Compound  System  Functional  Remark  Thermochemical threshold energy at 0 K [eV]
AlF₂(CO)⁺ + F + 2e⁻ channel in electron ionization of gaseous AlF₃(CO)  -  PBE0-D3(BJ)//ωB97X-D3(BJ)  not checked against measurements  14.10
H-loss channel forming GaHF⁻ in DEA to gaseous GaH₂F  -  PBE0-D3(BJ)//ωB97X-D3(BJ)  not checked against measurements  1.55
gas-phase dissociative electron attachment e⁻ + GaMe(nPr) → Ga(nPr) + CH3⁻  -  ωB97M-V//ωB97X-D3(BJ)  not checked against measurements  1.38
dissociative (e,2e) reaction of gas-phase TeCl(NH₂) leading to neutral Te(NH₂) and the Cl⁺ ion  -  PBE0-D3(BJ)//ωB97X-D3(BJ)  not checked against measurements  15.76
the gas-phase dissociative ionization e⁻ + NbOF2 → NbF2⁺ + O + 2 e⁻  -  ωB97M-V//ωB97X-D3(BJ)  not checked against measurements; unsure, as CCSD(T) disagrees  15.06
gas-phase dissociative electron attachment e⁻ + n-C4F9 → C2F5 + C2F4⁻  parent molecule: nonafluorobutyl radical  B2GP-PLYP-D3(BJ)//ωB97X-D3(BJ)  not checked against measurements  1.58
the gas-phase dissociative electron attachment e⁻ + C2Cl4 → CCl2CCl + Cl⁻  parent molecule: tetrachloroethylene  B2GP-PLYP-D3(BJ)//ωB97X-D3(BJ)  not checked against measurements  0.27
gas-phase dissociative ionization e⁻ + InMeF → InMe⁺ + F + 2 e⁻  -  B2GP-PLYP-D3(BJ)//ωB97X-D3(BJ)  not checked against measurements  10.92
the gas-phase dissociative ionization e⁻ + MgH(vinyl) → Mg(vinyl)⁺ + H + 2 e⁻  -  CCSD(T)//ωB97X-D3(BJ)  not checked against measurements  9.67
gas-phase ion-pair formation e⁻ + SiMe(NEt2) → SiMe⁻ + NEt2⁺ (rearranged) + e⁻  -  ωB97M-V//ωB97X-D3(BJ)  not checked against measurements  8.40
Cl-loss channel forming NbF₄⁻ in DEA to gaseous NbF₄Cl  -  r2SCAN-D4//ωB97X-D3(BJ)  not checked against measurements  2.54
gas-phase ion-pair formation e⁻ + MeCH=NH → HCNH⁺ + CH3⁻ + e⁻  parent molecule: ethanimine  r2SCAN-D4//ωB97X-D3(BJ)  not checked against measurements  10.96